DFT results

compound; case; method; remark; result
methylated amorphous SiO2 (a model of SiOCH), with 2.8 Si-CH3 and 1.4 OH per nm²; (dimethylamino)dimethyl(3,3,3-trifluoropropyl)silane adsorbed, 1.45 nm² cell, gas at 10 Pa; transition-state theory on HSE06-D3(BJ)//r2SCAN+rVV10; "not checked against measurements; one patch of a glass that a learned potential made; the slab may have a lower form"; log10 of the equilibrium fractional coverage by the intact molecule, ignoring reactions (250 °C) -6.3
gaseous Al(NH2)2; name: diamidoaluminium; ωB97X-D3(BJ); -; "Al-N distance (center to ligand) 1.780 Å; N-Al-N angle 118 degrees"